DFT (r2SCAN) run on InAl2P2As (space group I-4m2, tetragonal), -3% biaxial strain in the (110) plane finished: out-of-plane strain ε⊥ for the (110) orientation = 2.921 %
DFT (r2SCAN) run on Ti3MoCuNi (space group I4/mmm), +2% biaxial strain in the (110) plane finished: out-of-plane strain ε⊥ for the (110) orientation = -2.238 %
hybrid DFT (HSE06) run on MnZn3Te4 (space group P-42m), -0.8% biaxial strain in the (110) plane finished: out-of-plane strain ε⊥ for the (110) orientation = 0.633 %
hybrid DFT (HSE06) run on Pb4SeTe3 (space group P4/mmm), +1.5% biaxial strain in the (110) plane finished: out-of-plane strain ε⊥ for the (110) orientation = -0.194 %
DFT (r2SCAN) run on ZrS (space group P4/nmm, tetragonal), -0.8% biaxial strain in the (110) plane finished: out-of-plane strain ε⊥ for the (110) orientation = 0.267 %
DFT (r2SCAN) run on ScGa2AlN4 (space group P-4m2), -3% biaxial strain in the (110) plane finished: out-of-plane strain ε⊥ for the (110) orientation = 3.374 %
DFT (r2SCAN) run on Sr4Ti3O10 (space group I4/mmm, tetragonal), -1.6% biaxial strain in the (110) plane finished: out-of-plane strain ε⊥ for the (110) orientation = 1.007 %
DFT (r2SCAN) run on La5Ag (space group P4/mmm), +1% biaxial strain in the (110) plane finished: out-of-plane strain ε⊥ for the (110) orientation = -1.059 %
hybrid DFT (HSE06) run on AgGaTe2 (space group I-42d, tetragonal), +1.5% biaxial strain in the (110) plane finished: out-of-plane strain ε⊥ for the (110) orientation = -1.166 %
DFT (r2SCAN) run on Nb2VMn3 (space group P4/mmm, tetragonal), +1% biaxial strain in the (110) plane finished: out-of-plane strain ε⊥ for the (110) orientation = -0.880 %
DFT (r2SCAN) run on AgInTe2 (space group I-42m, tetragonal), +1% biaxial strain in the (110) plane finished: out-of-plane strain ε⊥ for the (110) orientation = -0.137 %
DFT (r2SCAN) run on Nb2Co (space group I4/mcm, tetragonal), +1.5% biaxial strain in the (110) plane finished: out-of-plane strain ε⊥ for the (110) orientation = -1.902 %